Computed values

- Co3RhPd (Cmmm, No. 65): BEEF-vdW (remark: doubtful: it includes the strain energy of another functional's geometry) enthalpy of mixing ΔH_mix from the I4/mmm end members Rh2Co3 and Pd2Co3 24.45 meV per atom